Computed values

| Formula | System | Theory | Remark | Result |
|---|---|---|---|---|
| interstitial F in a stack of a-SiO2 between W(110) electrodes, O-enriched by 1.8 per nm² | 1.6 Å from the outermost electrode layer at interface 1, areal density 8.8×10¹³ cm⁻² | DFT (r2SCAN) | one site in one model; not checked against measurements | defect formation energy at the electrode Fermi level, referenced to F2 molecules -4.02 eV |
| amorphous In-Ga oxide (In:Ga = 1:1) | O atom (bonded to 2 In and 1 Ga at 1.82 to 2.21 Å), defect-free, quenched sample 4 | LAK on r2SCAN geometries | such values missed their lab check; a learned potential made the glass | NQCC C_Q for ¹⁷O 3.60 MHz |
| polar orthorhombic (Pca21) ZrO2 with Zn on 9.38% of the cation sites and compensating vacancies on 4.69% of the O sites | stress-free, one quasi-random Zr29Zn3O61 cell | r2SCAN+rVV10 | - | average Bader charge of Zn 1.37 e; average Bader charge of Zr 2.68 e; average Bader charge of O -1.34 e |
| hafnium substituting for indium together with added hydrogen near the amorphous HfO2/amorphous In2O3 interface | at a depth of 3.0 Å in amorphous In2O3 from interface 1 | DFT (r2SCAN) | one site in one model; shallow levels aren't counted; includes a wider rearrangement of the stack | q(E_F = E_VBM), a-In2O3 4 e; most stable charge state when E_F lies at the CBM of a-In2O3 2 e |